First-principles data

Calculations on Ti2WAl5 (Pmmm) with GGA-PBEsol yield a minimum optical phonon frequency ω_min at the Γ point (imaginary modes negative) of 141.2 cm⁻¹.

With GGA-PBEsol, we obtain for CaLi2Zn2 (I4/mmm) a minimum optical phonon frequency ω_min at the Γ point (imaginary modes negative) of -75.39 cm⁻¹.